BEEF-vdW gives a Nb2RhCo2(100) slab in P4/mbm (13.5-Å-thick slab) an electronic DOS in a window of about ±0.2 eV centered on the Fermi energy of 0.969 states/eV per atom. PBEsol gives the Al_Ge defect (3-fold site) in ZrGe2N4 in R3m (sublattice concentration 1/8) a calculated widest gap in the density of states around EF of 1.551 eV and a calculated HOMO-LUMO energy gap ΔEHL of 0.000 eV. HSE06 predicts that Ti2ZnAl2Ga in P2/m has an electronic DOS in a window of about ±0.4 eV centered on the Fermi energy of 0.323 states/eV per atom and an energy of mixing ΔE_mix (reference states: Ti2ZnAl3 and Ti2ZnGa3, both in space group Cmmm) of -7.563 meV per atom. r2SCAN gives a Fe3PtNi2(100) slab in Pmma (5.5-Å-thick slab) a magnetization M of 1.9 μB per atom.